Computed values

compound; space group; theory; result
PtP₂S₆; No. 5; r2SCAN+rVV10 and r2SCAN; "44 component of the elastic stiffness tensor in Voigt notation 5.6 GPa; 55 component of the elastic stiffness tensor in Voigt notation 8.4 GPa; 66 component of the elastic stiffness tensor in Voigt notation 41.9 GPa; 15 component of the elastic stiffness tensor in Voigt notation -0.4 GPa; 25 component of the elastic stiffness tensor in Voigt notation -0.7 GPa; 35 component of the elastic stiffness tensor in Voigt notation 0.2 GPa"
CaVSi₄O₁₁; No. 33; r2SCAN+U and HSE06; "44 component of the elastic stiffness tensor in Voigt notation 16.6 GPa; 55 component of the elastic stiffness tensor in Voigt notation 36.6 GPa; 66 component of the elastic stiffness tensor in Voigt notation 30.3 GPa"
BaTeF₆; No. 43; DFT-r2SCAN; "11 component of the elastic stiffness tensor in Voigt notation 68.0 GPa; 12 component of the elastic stiffness tensor in Voigt notation 16.6 GPa; 13 component of the elastic stiffness tensor in Voigt notation 26.1 GPa; 22 component of the elastic stiffness tensor in Voigt notation 79.4 GPa; 23 component of the elastic stiffness tensor in Voigt notation 19.7 GPa; 33 component of the elastic stiffness tensor in Voigt notation 44.7 GPa"
rubidium beryllium borate fluoride; No. 155; DFT-r2SCAN; "11 component of the elastic stiffness tensor in Voigt notation 226 GPa; 12 component of the elastic stiffness tensor in Voigt notation 62.7 GPa; 13 component of the elastic stiffness tensor in Voigt notation 22.7 GPa; 33 component of the elastic stiffness tensor in Voigt notation 35.0 GPa; 44 component of the elastic stiffness tensor in Voigt notation 21.8 GPa; 14 component of the elastic stiffness tensor in Voigt notation 9.2 GPa"
Bi₆TiO₈(PO₄)₂; No. 5; DFT-r2SCAN; 46 component of the elastic stiffness tensor in Voigt notation -0.4 GPa
Bi₃TiSbO₉; No. 4; DFT-r2SCAN; 46 component of the elastic stiffness tensor in Voigt notation 3.0 GPa
YScO2(O2); Cm; DFT-r2SCAN; 46 component of the elastic stiffness tensor in Voigt notation 10.8 GPa
TeSe₂; No. 4; r2SCAN+rVV10 and r2SCAN; "44 component of the elastic stiffness tensor in Voigt notation 4.1 GPa; 55 component of the elastic stiffness tensor in Voigt notation 3.5 GPa; 66 component of the elastic stiffness tensor in Voigt notation 12.8 GPa; 15 component of the elastic stiffness tensor in Voigt notation 0.4 GPa; 25 component of the elastic stiffness tensor in Voigt notation 0.3 GPa; 35 component of the elastic stiffness tensor in Voigt notation 0.1 GPa"
Ag₂ZnIn₂S₅; No. 8; DFT-r2SCAN; "11 component of the elastic stiffness tensor in Voigt notation 101 GPa; 12 component of the elastic stiffness tensor in Voigt notation 39.3 GPa; 13 component of the elastic stiffness tensor in Voigt notation 53.8 GPa; 22 component of the elastic stiffness tensor in Voigt notation 91.3 GPa; 23 component of the elastic stiffness tensor in Voigt notation 50.4 GPa; 33 component of the elastic stiffness tensor in Voigt notation 81.0 GPa"
dialuminium titanium pentaoxide; No. 36; DFT-r2SCAN; "11 component of the elastic stiffness tensor in Voigt notation 375 GPa; 12 component of the elastic stiffness tensor in Voigt notation 169 GPa; 13 component of the elastic stiffness tensor in Voigt notation 153 GPa; 22 component of the elastic stiffness tensor in Voigt notation 360 GPa; 23 component of the elastic stiffness tensor in Voigt notation 92.1 GPa; 33 component of the elastic stiffness tensor in Voigt notation 351 GPa"
CdAl₄Sb₄S; No. 160; r2SCAN+rVV10 and r2SCAN; "11 component of the elastic stiffness tensor in Voigt notation 102 GPa; 12 component of the elastic stiffness tensor in Voigt notation 36.9 GPa; 13 component of the elastic stiffness tensor in Voigt notation 32.0 GPa; 33 component of the elastic stiffness tensor in Voigt notation 109 GPa; 44 component of the elastic stiffness tensor in Voigt notation 24.6 GPa; 14 component of the elastic stiffness tensor in Voigt notation -8.7 GPa"
GeP2Se6; R3; r2SCAN+rVV10 and r2SCAN; "11 component of the elastic stiffness tensor in Voigt notation 78.5 GPa; 12 component of the elastic stiffness tensor in Voigt notation 20.2 GPa; 13 component of the elastic stiffness tensor in Voigt notation 2.0 GPa; 33 component of the elastic stiffness tensor in Voigt notation 32.7 GPa; 44 component of the elastic stiffness tensor in Voigt notation 6.7 GPa; 14 component of the elastic stiffness tensor in Voigt notation -0.7 GPa"
Co₃Sb₄O₆F₆; No. 146; r2SCAN+U and HSE06; "11 component of the elastic stiffness tensor in Voigt notation 107 GPa; 12 component of the elastic stiffness tensor in Voigt notation 46.5 GPa; 13 component of the elastic stiffness tensor in Voigt notation 55.3 GPa; 33 component of the elastic stiffness tensor in Voigt notation 117 GPa; 44 component of the elastic stiffness tensor in Voigt notation 25.0 GPa; 14 component of the elastic stiffness tensor in Voigt notation -3.4 GPa"
laffittite (AgHgAsS₃); -; DFT-r2SCAN; "44 component of the elastic stiffness tensor in Voigt notation 15.6 GPa; 55 component of the elastic stiffness tensor in Voigt notation 13.6 GPa; 66 component of the elastic stiffness tensor in Voigt notation 19.4 GPa; 15 component of the elastic stiffness tensor in Voigt notation 5.0 GPa; 25 component of the elastic stiffness tensor in Voigt notation -6.7 GPa; 35 component of the elastic stiffness tensor in Voigt notation -6.6 GPa"
La₃CuO₆; No. 36; r2SCAN and HSE06; "11 component of the elastic stiffness tensor in Voigt notation 180 GPa; 12 component of the elastic stiffness tensor in Voigt notation 72.2 GPa; 13 component of the elastic stiffness tensor in Voigt notation 83.8 GPa; 22 component of the elastic stiffness tensor in Voigt notation 175 GPa; 23 component of the elastic stiffness tensor in Voigt notation 84.0 GPa; 33 component of the elastic stiffness tensor in Voigt notation 222 GPa"
Ba₅As₂O₂; No. 46; r2SCAN+rVV10 and r2SCAN; "44 component of the elastic stiffness tensor in Voigt notation 23.5 GPa; 55 component of the elastic stiffness tensor in Voigt notation 15.9 GPa; 66 component of the elastic stiffness tensor in Voigt notation 19.5 GPa"